When Hf5VRu4 (P4/mmm) is calculated with PBEsol (remark: not the ground state; doubtful), the elastic stiffness coefficient c33 is 337.4 GPa, the elastic stiffness coefficient c44 is 86.26 GPa, the Poisson's ratio from the Hill-averaged bulk and shear moduli is 0.290, the longitudinal wave velocity of the polycrystalline aggregate is 4.897 km/s, the polycrystalline transverse sound velocity is 2.665 km/s and the Debye temperature from elastic constants is 346.8 K.